Calculated properties

With PBE, we obtain for chalcopyrite zinc germanium arsenide (I-42d) a D_calc of 5.092 g cm⁻³, a mean nearest-neighbour distance of 2.479 angstrom, a unit-cell parameter a of 5.749 angstrom, a unit-cell edge length c of 11.36 angstrom and an average distance between As and its 4 nearest neighbours of 2.479 angstrom. Experimentally, it has a density of 5.32 g/cm³ (chalcopyrite) and a = 5.672, c = 11.153 Å (chalcopyrite, 298 K).

Calculations on Ge1 N4 Si1 Sn1 (Pm) with r2SCAN yield a D_calc of 5.066 g cm⁻³, a mean nearest-neighbour distance of 1.815 angstrom, a unit-cell parameter a of 8.066 angstrom, a b lattice parameter of 3.123 angstrom, a unit-cell edge length c of 8.177 angstrom and a cell angle beta (conventional cell) of 118.8 °.

Calculations on Al1 As1 In3 P2 Sb1 (Pmm2) with PBE yield a D_calc of 4.701 g cm⁻³, a mean nearest-neighbour distance of 2.554 angstrom, a unit-cell parameter a of 4.284 angstrom, a b lattice parameter of 8.584 angstrom, a unit-cell edge length c of 6.053 angstrom and an average distance between In and its 4 nearest neighbours of 2.683 angstrom.

With PBE, we obtain for Cd1 O7 P2 Zn1 (C2) a D_calc of 4.445 g cm⁻³, a mean nearest-neighbour distance of 1.657 angstrom, a unit-cell parameter a of 6.741 angstrom, a b lattice parameter of 8.681 angstrom, a unit-cell edge length c of 4.590 angstrom and a cell angle beta (conventional cell) of 101.9 °.

With PBE, we obtain for Al1 As2 Ga1 In2 P2 (Pm) a D_calc of 4.487 g cm⁻³, a mean nearest-neighbour distance of 2.466 angstrom, a unit-cell parameter a of 6.775 angstrom, a b lattice parameter of 4.110 angstrom, a unit-cell edge length c of 7.152 angstrom and a cell angle beta (conventional cell) of 90.28 °.

Calculations on KNaBiNbO6 (F-43m) with r2SCAN yield a D_calc of 5.729 g cm⁻³, a mean nearest-neighbour distance of 2.163 angstrom, a unit-cell parameter a of 8.110 angstrom, an average distance between K and its 12 nearest neighbours of 2.868 angstrom and an average distance between Na and its 12 nearest neighbours of 2.868 angstrom.

With PBEsol, we obtain for Ge3 Pd2 Pt2 Si1 (Pm) a D_calc of 11.21 g cm⁻³, a mean nearest-neighbour distance of 2.463 angstrom, a unit-cell parameter a of 5.699 angstrom, a b lattice parameter of 3.614 angstrom, a unit-cell edge length c of 6.103 angstrom and a cell angle beta (conventional cell) of 90.06 °.

Calculations on selenium monosulfide (C2) with PBE+D3(BJ) yield a D_calc of 3.860 g cm⁻³, a mean nearest-neighbour distance of 2.260 angstrom, a unit-cell parameter a of 11.97 angstrom, a cell angle beta (conventional cell) of 127.0 °, an average distance between Se and its 2 nearest neighbours of 2.262 angstrom and an average distance between S and its 2 nearest neighbours of 2.262 angstrom. Experimentally, SeS (phase not stated) has a density of 3.1 g/cm³.

With PBE, we obtain for MgCu2-type YNi2 a D_calc of 7.387 g cm⁻³, a mean nearest-neighbour distance of 2.687 angstrom, a unit-cell parameter a of 7.186 angstrom and an average distance between Y and its 16 nearest neighbours of 3.012 angstrom. When YNi2 (Fd-3m) is measured, a = 7.181 Å (Laves phase, X-ray powder diffraction).

With PBEsol, we obtain for Al4 La3 O12 Y1 (Im-3m) a D_calc of 6.372 g cm⁻³, a mean nearest-neighbour distance of 2.026 angstrom, a unit-cell parameter a of 7.488 angstrom, an average distance between La and its 12 nearest neighbours of 2.656 angstrom and an average distance between Y and its 12 nearest neighbours of 2.623 angstrom.

With PBE, we obtain for Ge1 Pt6 Si3 (C2/m) a D_calc of 14.06 g cm⁻³, a mean nearest-neighbour distance of 2.506 angstrom, a unit-cell parameter a of 12.20 angstrom, a b lattice parameter of 3.392 angstrom, a unit-cell edge length c of 7.575 angstrom and a cell angle beta (conventional cell) of 90.81 °.

Calculations on Hf1 O8 Ti2 Zr1 (Pm) with PBE yield a D_calc of 6.149 g cm⁻³, a mean nearest-neighbour distance of 1.981 angstrom, a unit-cell parameter a of 5.355 angstrom, a b lattice parameter of 3.442 angstrom, a unit-cell edge length c of 7.427 angstrom and a cell angle beta (conventional cell) of 103.3 °.